Compound; Symmetry; Case; Theory; Result
Pb3C2Ge; Imm2; -; DFT-PBEsol; "density ρ 8.993 g/cm^3; mean NN distance 2.369 Å; a-axis length 3.854 Å; cell length b 11.96 Å; c-axis lattice parameter 5.753 Å; avg. 1NN shell distance (Pb site) 2.320 Å"
ScAlN2; R-3m; -; DFT-PBEsol; "density ρ 4.252 g/cm^3; mean NN distance 2.111 Å; a-axis length 3.033 Å; c-axis lattice parameter 14.70 Å; average nearest-neighbor distance at the 6-coordinate Sc site 2.193 Å"
Ir2PtNiAl4; Pm; -; DFT-PBE; "density ρ 11.07 g/cm^3; mean NN distance 2.516 Å; a-axis length 5.239 Å; cell length b 4.041 Å; c-axis lattice parameter 5.566 Å; β angle of the conventional unit cell 108.3 degrees"
ZrPdSi2; Pmc21; -; DFT-PBEsol; "density ρ 6.593 g/cm^3; mean NN distance 2.559 Å; a-axis length 2.974 Å; cell length b 7.048 Å; c-axis lattice parameter 6.099 Å; average nearest-neighbor distance at the 6-coordinate Pd site 2.536 Å"
PbGeSiN4; Pm; -; DFT-PBEsol; "density ρ 6.735 g/cm^3; mean NN distance 1.872 Å; a-axis length 7.778 Å; cell length b 3.160 Å; c-axis lattice parameter 8.109 Å; β angle of the conventional unit cell 115.8 degrees"
InGaN2; P3m1; P3m1 order with 38% unlike pairs; DFT-PBEsol; "density ρ 6.586 g/cm^3; mean NN distance 2.001 Å; a-axis length 3.354 Å; c-axis lattice parameter 22.00 Å"
Ru3Ti; Immm; -; DFT-PBE; "density ρ 10.17 g/cm^3; mean NN distance 2.551 Å; a-axis length 3.000 Å; cell length b 4.367 Å; c-axis lattice parameter 8.750 Å; average nearest-neighbor distance at the 14-coordinate Ti site 2.822 Å"
CuReS2Se2; P3m1; -; rev-vdW-DF2; "density ρ 7.213 g/cm^3; mean NN distance 2.410 Å; a-axis length 3.315 Å; c-axis lattice parameter 11.41 Å; average nearest-neighbor distance at the 6-coordinate Cu site 2.393 Å"